{"compound": "HgCrTeO6", "space_group": "C2/c", "system": "(112) surface", "method": "r2SCAN meta-GGA", "ionization energy [eV]": 6.49}
{"compound": "spinel manganese ferrite (100)", "method": "r2SCAN+U", "ionization energy [eV]": 5.17}